Computed values

| Formula | Symmetry | Case | Theory | Remark | Result |
|---|---|---|---|---|---|
| palladium bismuth arsenide Pd₄BiAs₃ | Imm2 | (010) facet, 6.0 Å thin film | r2SCAN | - | density of states within about 0.2 eV of the Fermi level 0.613 states/eV per atom |
| NbVB | I4/mmm | (001) surface, 13.0 Å film | rVV10+SOC | - | density of states within about 0.2 eV of the Fermi level 0.784 states/eV per atom |
| intermetallic Zr₃Ti₂Zn | - | (110) film, ≈9 Å thick, Ti → Mn substitution at the outermost Ti sites | HSE12s | - | density of states within about 0.2 eV of the Fermi level 0.821 states/eV per atom |
| titanium zinc nitride Ti₃Zn₂N | P4₁32 | (001) facet, 10.1 Å thin film | LDA | - | density of states within about 0.2 eV of the Fermi level 1.074 states/eV per atom |
| Ag9Cu | P4/m | - | HSE06 | - | density of states within about 0.2 eV of the Fermi level 0.236 states/eV per atom |
| CaCoSi | P4/nmm | - | r2SCAN | - | density of states within about 0.2 eV of the Fermi level 0.511 states/eV per atom |
| AuTa₄C₂As | P6̄m2 | (112̄0) facet, 4.8 Å thin film | HSE06 | - | density of states within about 0.2 eV of the Fermi level 0.465 states/eV per atom |
| intermetallic VPd | P4/mmm | (110) facet, 7.5 Å thin film | r2SCAN | - | density of states within about 0.2 eV of the Fermi level 0.979 states/eV per atom; spin polarisation near the Fermi level 31.78 %; largest spin moment on one atom 2.419 μB |
| intermetallic AuSn₄ | I4₁/a | (110) facet, 6.6 Å thin film | optB86b-vdW | - | density of states within about 0.2 eV of the Fermi level 0.491 states/eV per atom |
| intermetallic FeCoPt | Imm2 | (100) facet, 5.3 Å thin film | PBEsol | - | density of states within about 0.2 eV of the Fermi level 1.096 states/eV per atom; spin polarisation near the Fermi level -62.89 %; largest spin moment on one atom 3.026 μB |
| yttrium palladium sulfide Y₇Pd₂S₂ | - | (010) film, about 15 Å thick, orientation given in the ordered crystal's axes, with bismuth in place of the outermost yttrium | SG4 | - | density of states within about 0.2 eV of the Fermi level 1.016 states/eV per atom |
| intermetallic BaY₃Ru | P6₃/mmc | - | r2SCAN | - | density of states within about 0.2 eV of the Fermi level 0.962 states/eV per atom |
| SrCa4Mg | P4/mmm | - | HSE12s | - | density of states within about 0.2 eV of the Fermi level 0.903 states/eV per atom |
| intermetallic MgRu₂Al₃ | P4/mmm | (110) facet, 8.7 Å thin film | PBEsol | - | density of states within about 0.2 eV of the Fermi level 0.545 states/eV per atom |
| zirconium titanium nitride Zr₄TiN₅ | I4/m | - | r2SCAN+SOC | - | density of states within about 0.2 eV of the Fermi level 0.390 states/eV per atom |
| barium gold silicide BaAu₃Si | I4mm | (100) facet, 7.0 Å thin film | r2SCAN+SOC | - | density of states within about 0.2 eV of the Fermi level 0.422 states/eV per atom |
| intermetallic CaCuAl | - | (100) film, about 14 Å thick, orientation given in the ordered crystal's axes, with zinc in place of the outermost copper | r2SCAN | - | density of states within about 0.2 eV of the Fermi level 0.446 states/eV per atom |
| RhNi3 | Pm-3m | - | HSEsol | - | density of states within about 0.2 eV of the Fermi level 0.461 states/eV per atom; spin polarisation near the Fermi level -60.90 %; largest spin moment on one atom 1.109 μB |
| intermetallic RhIn₂ | Fm3̄m | (311) facet, 11.4 Å thin film | mBEEF | doubtful | density of states within about 0.2 eV of the Fermi level 0.542 states/eV per atom |
| Y2Ni6B | Fm-3m | (111) surface, 4.5 Å film | r2SCAN | - | density of states within about 0.2 eV of the Fermi level 0.505 states/eV per atom |
| intermetallic SrRh₂Ga₂ | P4/nmm | (100) facet, 4.3 Å thin film | HLE17 | doubtful | density of states within about 0.2 eV of the Fermi level 0.324 states/eV per atom |
| Ir₂BaBAs | I4mm | - | LDA | - | density of states within about 0.2 eV of the Fermi level 0.289 states/eV per atom |
| intermetallic Hf₂Pd₂Au | - | (001) film, about 10 Å thick, orientation given in the ordered crystal's axes, with silver in place of the outermost gold | HSE06 | - | density of states within about 0.2 eV of the Fermi level 0.534 states/eV per atom |
| AgCuS6 | C2/m | - | rVV10 | - | density of states within about 0.2 eV of the Fermi level 0.357 states/eV per atom |
| TiSiSb | P4/nmm | (100) facet, 7.2 Å thin film | r2SCAN | - | density of states within about 0.2 eV of the Fermi level 0.641 states/eV per atom |
| intermetallic CaNiIn₄ | Cmcm | (110) facet, 4.2 Å thin film | HSE06 | doubtful | density of states within about 0.2 eV of the Fermi level 0.547 states/eV per atom |
| intermetallic La₃AuGa₂ | P4/mmm | (110) facet, 5.3 Å thin film | r2SCAN | - | density of states within about 0.2 eV of the Fermi level 1.177 states/eV per atom |
| gold tin antimonide AuSn₂Sb | R3̄m | (101̄0) facet, 6.1 Å thin film | HSE06 | - | density of states within about 0.2 eV of the Fermi level 0.303 states/eV per atom |
| WSi2C3 | Imm2 | (010) surface, 9.6 Å film | HISS | - | density of states within about 0.2 eV of the Fermi level 0.148 states/eV per atom |
| aluminum silicide Al₈Si | I4/mmm | (101) facet, 10.8 Å thin film | PBEsol | doubtful | density of states within about 0.2 eV of the Fermi level 0.391 states/eV per atom |
| intermetallic CoPd₃Ni₄ | I4/mmm | (100) facet, 9.2 Å thin film | SOGGA | - | density of states within about 0.2 eV of the Fermi level 1.495 states/eV per atom; spin polarisation near the Fermi level -74.01 %; largest spin moment on one atom 2.037 μB |
| intermetallic Au₅Zn₄Al | P4/mmm | (110) facet, 4.5 Å thin film | HISS | - | density of states within about 0.2 eV of the Fermi level 0.265 states/eV per atom |